r²SCAN predicts that Bi2 Cl1 I1 S2 in Pmm2 has a mean electron mass of 0.26 m_e.

r2SCAN+rVV10 gives wolframite-type ScTaO4 in P2/c a mean electron mass of 2.33 m_e.

r2SCAN+rVV10 predicts that Cs2AgBiCl6 double perovskite in Fm-3m has a mean electron mass of 0.39 m_e.

r2SCAN+U predicts that Cd2 Mn3 O8 in C2/m has a mean electron mass of 1.65 m_e.